{"formula": "tetragonal RhAg2Zn5", "sg": "I4/mmm, tetragonal", "case": "(100) surface, 5.9 Å film", "xc": "PET-MAD-S 1.6 (machine-learned potential)", "surface energy σ [J/m2]": 1.21}